DFT results

At the scalar-relativistic r²SCAN level, an isolated pair of neutral Xe and Ir atoms (lowest electronic state found, spin-unrestricted) shows a net number of unpaired spins (1.5 Å apart) of 1, a net number of unpaired spins (1.6 Å apart) of 1, a net number of unpaired spins (1.8 Å apart) of 1, a net number of unpaired spins (2 Å apart) of 1, a net number of unpaired spins (2.2 Å apart) of 1 and a net number of unpaired spins (2.4 Å apart) of 1.